DFT results

Crystal & Symmetry & Case & Method & Remark & Result \\
\hline
La8O4SeS7 & P1, triclinic & - & PBEsol & doubtful & hole effective mass m_h* harmonically averaged over directions 0.867 m0 \\
WTaS2Se2 & P3m1, trigonal & neutral vacant S site (VS) (next to 3 Ta), 24-atom cell, from the pure elements & PBE+D3(BJ) & - & ΔE_f 3.42 eV \\